{"compound": "m-hafnium oxide", "system": "pair made of a W atom occupying a Hf lattice site and a Lu atom occupying a Hf lattice site, charge -1, spin 1, about C1 symmetry, nucleus: Hf with 7 O at 2.04 to 2.24 Å, 3.4 Å from the atom with the most spin", "method": "DD-PBE0 on HSE06 geometries", "remark": "hardly checked against measurements for such a metal; the isotropic part lacks core polarization", "Hf-177 isotropic HFCC [MHz]": 5.39, "¹⁷⁷Hf dipolar HFC A_dip (A∥ = A_iso + 2A_dip) [MHz]": 0.19}